{"compound": "amorphous TiO₂-Ta₂O₅-BaO-Nb₂O₅ (19.7 mol% BaO, 12.7 mol% Ta₂O₅ and 2.9 mol% Nb₂O₅, balance TiO₂)", "method": "r²SCAN+rVV10", "remark": "a learned potential made the glass", "density ρ [g cm⁻³]": 5.266, "Young's modulus E [GPa]": 89.4, "average cation coordination number": 6.14, "mean nearest-neighbour bond distance [Å]": 2.175, "E_form [eV/atom]": -3.27}
{"compound": "amorphous Zr₀.₈₆Hf₀.₁₄O₁.₄₈N₀.₃₅", "method": "r²SCAN+rVV10", "remark": "a learned potential made the glass", "density ρ [g cm⁻³]": 6.091, "Young's modulus E [GPa]": 155, "average cation coordination number": 6.27, "mean nearest-neighbour bond distance [Å]": 2.142, "E_form [eV/atom]": -3.26}
{"compound": "amorphous ZnO-GeO₂-In₂O₃-Ga₂O₃ (30.4 mol% GeO₂, 10.5 mol% In₂O₃ and 6.4 mol% Ga₂O₃, balance ZnO)", "method": "r²SCAN+rVV10", "remark": "a learned potential made the glass", "density ρ [g cm⁻³]": 5.430, "Young's modulus E [GPa]": 85.0, "average cation coordination number": 4.59, "mean nearest-neighbour bond distance [Å]": 1.967, "E_form [eV/atom]": -1.72}
{"compound": "amorphous As₃₆Ge₃₄Se₃₀", "method": "r2SCAN meta-GGA", "remark": "a learned potential made the glass", "static relative permittivity": 16.9}
{"compound": "amorphous Se₃₉Ge₃₄Te₂₇", "method": "r2SCAN meta-GGA", "remark": "a learned potential made the glass", "static relative permittivity": 14.0}
{"compound": "amorphous Ge48Se46S6", "method": "r²SCAN+rVV10", "remark": "a learned potential made the glass", "density ρ [g cm⁻³]": 4.599, "Young's modulus E [GPa]": 29.3, "⟨CN⟩": 2.96, "mean nearest-neighbour bond distance [Å]": 2.470, "E_form [eV/atom]": -0.139}
{"compound": "amorphous Si₀.₆₅Al₀.₃₅O₀.₆₆N₀.₇₈", "method": "r²SCAN+rVV10", "remark": "a learned potential made the glass", "density ρ [g cm⁻³]": 2.951, "Young's modulus E [GPa]": 187, "average cation coordination number": 4.11, "mean nearest-neighbour bond distance [Å]": 1.756, "E_form [eV/atom]": -1.96}
{"compound": "amorphous SiO₂-Al₂O₃-TeO₂ (31.8 mol% SiO₂ and 2.6 mol% Al₂O₃, balance TeO₂)", "method": "r²SCAN with HSE06's shift", "remark": "a learned potential made the glass", "calculated E_Tauc [eV]": 3.65, "n at 633 nm": 1.968}
{"compound": "amorphous In₂O₃-Al₂O₃-Ga₂O₃-SnO₂ (15 mol% Al₂O₃, 13.1 mol% SnO₂ and 10.3 mol% Ga₂O₃, balance In₂O₃)", "method": "r²SCAN+rVV10", "remark": "a learned potential made the glass", "density ρ [g cm⁻³]": 6.092, "Young's modulus E [GPa]": 106, "average cation coordination number": 5.27, "mean nearest-neighbour bond distance [Å]": 2.070, "E_form [eV/atom]": -2.01}
{"compound": "amorphous Zn52Al25Ge15In8 oxide", "method": "r²SCAN with HSE06's shift", "remark": "a learned potential made the glass", "n at 633 nm": 1.856}
{"compound": "amorphous In39Zn36Sn25 oxide", "method": "r²SCAN+rVV10", "remark": "a learned potential made the glass", "density ρ [g cm⁻³]": 6.458, "Young's modulus E [GPa]": 104, "average cation coordination number": 5.20, "mean nearest-neighbour bond distance [Å]": 2.083, "E_form [eV/atom]": -1.71}
{"compound": "amorphous Al₂O₃-La₂O₃-TiO₂ (28 mol% La₂O₃ and 13.1 mol% TiO₂, balance Al₂O₃)", "method": "r2SCAN meta-GGA", "remark": "a learned potential made the glass", "static relative permittivity": 14.0}
{"compound": "amorphous Sb22Te32Se24S22", "method": "r²SCAN+rVV10", "remark": "a learned potential made the glass", "density ρ [g cm⁻³]": 5.007, "Young's modulus E [GPa]": 19.8, "mean nearest-neighbour bond distance [Å]": 2.617, "E_form [eV/atom]": -0.0510}
{"compound": "amorphous Sn₀.₆₉In₀.₂₂Ga₀.₀₉O₁.₈₄₅", "method": "r²SCAN with HSE06's shift", "remark": "a learned potential made the glass", "n at 633 nm": 2.091}
{"compound": "amorphous HfO₂-MgO-ZrO₂-Nb₂O₅ (26.6 mol% MgO, 14.9 mol% ZrO₂ and 6.4 mol% Nb₂O₅, balance HfO₂)", "method": "r²SCAN+rVV10", "remark": "a learned potential made the glass", "density ρ [g cm⁻³]": 6.996, "Young's modulus E [GPa]": 132, "average cation coordination number": 6.00, "mean nearest-neighbour bond distance [Å]": 2.077, "E_form [eV/atom]": -3.45}
{"compound": "amorphous Se₄₄Te₄₄Ge₁₂", "method": "r²SCAN with HSE06's shift", "remark": "a learned potential made the glass", "n at 1550 nm": 3.690}
{"compound": "amorphous HfO₂-Sc₂O₃-La₂O₃ (24.3 mol% Sc₂O₃ and 10.8 mol% La₂O₃, balance HfO₂)", "method": "r²SCAN with HSE06's shift", "remark": "a learned potential made the glass", "calculated E_Tauc [eV]": 5.47, "n at 633 nm": 2.091}
{"compound": "amorphous In₂O₃-Ga₂O₃-SnO₂-ZnO (27.3 mol% SnO₂, 21.2 mol% ZnO and 14.4 mol% Ga₂O₃, balance In₂O₃)", "method": "r²SCAN+rVV10", "remark": "a learned potential made the glass", "density ρ [g cm⁻³]": 6.409, "Young's modulus E [GPa]": 117, "average cation coordination number": 5.30, "mean nearest-neighbour bond distance [Å]": 2.078, "E_form [eV/atom]": -1.79}
{"compound": "amorphous B₂O₃-SiO₂-CaO (33.6 mol% SiO₂ and 26.6 mol% CaO, balance B₂O₃)", "method": "r²SCAN with HSE06's shift", "remark": "a learned potential made the glass", "calculated E_Tauc [eV]": 6.93, "n at 633 nm": 1.552}
{"compound": "amorphous TiO₂-Nb₂O₅-GeO₂ (22 mol% Nb₂O₅ and 9.8 mol% GeO₂, balance TiO₂)", "method": "r²SCAN with HSE06's shift", "remark": "a learned potential made the glass", "calculated E_Tauc [eV]": 4.04, "n at 633 nm": 2.315}
{"compound": "amorphous Fe₇₆B₂₄", "method": "r2SCAN meta-GGA", "remark": "a learned potential made the glass", "density ρ [g cm⁻³]": 7.269, "⟨CN⟩": 12.1, "mean nearest-neighbour bond distance [Å]": 2.450, "E_form [eV/atom]": 0.00625}
{"compound": "amorphous Al₀.₆₈Sr₀.₃₂O₀.₉₆N₀.₂₅", "method": "r²SCAN+rVV10", "remark": "a learned potential made the glass", "density ρ [g cm⁻³]": 3.570, "Young's modulus E [GPa]": 105, "average cation coordination number": 4.87, "mean nearest-neighbour bond distance [Å]": 2.150, "E_form [eV/atom]": -2.79}
{"compound": "amorphous In₂O₃-ZnO-MgO-Ga₂O₃ (28.8 mol% ZnO, 27.3 mol% MgO and 3.6 mol% Ga₂O₃, balance In₂O₃)", "method": "r2SCAN meta-GGA", "remark": "a learned potential made the glass", "static relative permittivity": 13.5}
{"compound": "amorphous Al₀.₅₉Si₀.₄₁O₀.₈₂N₀.₅₉", "method": "r2SCAN meta-GGA", "remark": "a learned potential made the glass", "static relative permittivity": 7.96}